Calculated properties

Compound  Symmetry  System  Functional  Remark  Result
Hf(NMe2)4 adsorbed on bare β-Si3N4(0001)  -  coverage 0.67 per nm², intact  RPBE-D3//r2SCAN+rVV10  not checked against measurements; partly dissociated, with a bond stretched by over 18%; the surface is metastable, as it has a lower form  adsorbate binding energy E_b (more negative = stronger binding) -7.41 eV
gas-phase dissociation TaEtCl4 → TaCl4 + C2H5  -  -  PBE0-D3(BJ)//ωB97X-D3(BJ)  not checked against measurements  bond strength (BDE, 0 K) 2.18 eV
O/Al(111) with 3.6 O atoms nm⁻² adsorbed on the originally clean surface  -  removal of one surface atom as AlO(g), 0.83 nm² cell  r2SCAN+rVV10  not checked against measurements; an upper bound  lowest-energy removal cost among the sites examined, any ligands taken off the surface 6.68 eV
gas-phase dissociation V(O)Me → VO + CH3  -  -  CCSD(T)//ωB97X-D3(BJ)  not checked against measurements; some of this molecule's thresholds have a large triples correction  bond strength (BDE, 0 K) 2.37 eV
bare W(110)  -  ordered monolayer of the phosphonic acid C8H19O3P (R-PO(OH)2 → RPO3H* + ½ H2, R = octyl), 4.04 molecules per nm², 2 per cell  rev-vdW-DF2  not checked against measurements  SAM formation energy per molecule vs the unfunctionalized surface and gas-phase precursor (negative if exothermic) -3.30 eV; energy change per unit area on reaction of the gas with the uncoated surface (negative if energy is released) -13.4 eV/nm²; WF of the uncoated surface 5.12 eV
low-density a-InGaZnO4 model with ρ = 5.24 g·cm⁻³  -  O atom (bonded to 1 In and 2 Ga; 3.53 Å from the defect) at an O vacancy holding one H (charge -1; as H on metal; the missing O was bonded to 2 Ga and 1 Zn; nearest metals Zn at 1.5 Å, Ga at 1.7 Å, Ga at 2.1 Å, In at 3.3 Å and In at 3.8 Å)  DFT (r2SCAN)  not checked against measurements; a learned potential made the glass; metals trap two of the electrons, and in HSE06 such forms are almost never as stable as charge +1; without the cell's charged background, about 0.2 eV higher per unit of positive charge; with the core hole its sign may differ  O 1s BE shift (initial state only) vs. mean O BE of the defect-free film 0.29 eV; defect-induced initial-state shift in the O 1s binding energy of the same atom 0.06 eV
α-cristobalite SiO2(101) with single silanols (one OH per surface Si) at 4.9 per nm²  -  reaction O-HfCl3* + O → O-HfOCl2* + Cl (ligand's substitution by a radical; following O-H* + HfCl4 → O-HfCl3* + HCl; the grafted Hf is bonded to one O and one OH of the surface), 1.63 nm² cell  ωB97M-V//r2SCAN+rVV10  not checked against measurements  reaction energy from separated reactants to separated products 0.37 eV
surface-bound OH on the mixed N/Ti-terminated (100) plane of TiN  -  1.07 nm² cell  RPBE//rev-vdW-DF2  not checked against measurements  mean reaction energy per adsorbate for forming the adlayer from H2O(g) and H2(g), at 12.1 nm⁻² -0.45 eV
Al3Os2  I4/mmm, No. 139  V_Os-V_Al divacancy  DFT (r2SCAN)  not checked against measurements; a lower path may exist; uses lower magnetic states in which it wasn't relaxed  migration volume along c 5.4 Å3; modulus of the saddle-point imaginary phonon frequency for c-axis migration 2.9 THz
Mg at the Mo/TiN coincidence phase boundary, (110) plane of Mo against the Ti-terminated (111) plane of TiN  -  most stable site, one solute atom per 0.98 nm², matched at 14:13 surface cells, rotated by 0.8°, TiN strained by 0.2% and -2.7%  DFT (r2SCAN)  an idealized interface, with no sites tried inside the TiN  solute-to-nearest-Ti distance for the Mg solute 2.75 Å; solute-to-nearest-Mo distance for the Mg solute 2.75 Å; solute-to-nearest-N distance for the Mg solute 3.53 Å; Mg solute charge from Bader analysis 1.52 e; Hirshfeld-partitioned magnetic moment of solute Mg 0.00 Bohr magnetons; atomic volume of the Mg solute (Voronoi) 16.9 Å3
amorphous phase of In-Ga-Zn-O with 3:1:2 cation stoichiometry  -  In atom (bonded to 5 O at 2.04 to 2.32 Å), defect-free, quenched sample 5  LAK on r2SCAN geometries  such values missed their lab check, which had only other elements; a learned potential made the glass; the sign means little, as η is near 1  ¹¹⁵In quadrupolar coupling constant C_Q -127 MHz
alpha-alumina  -  Sb_Al center, charge 0, atom: O with 3 Al at 1.81 to 1.91 Å, 1 Sb at 2.12 Å and 1 O at 2.32 Å, 2.1 Å from the defect  r2SCAN ΔSCF  such values missed their lab check  O 1s core-electron binding energy shift (ΔCEBE) relative to the pristine lattice -0.69 eV; initial-state term of ΔE_B(O 1s) (defective minus perfect crystal) -0.25 eV; core-hole screening component of the oxygen 1s XPS chemical shift vs. the defect-free crystal -0.44 eV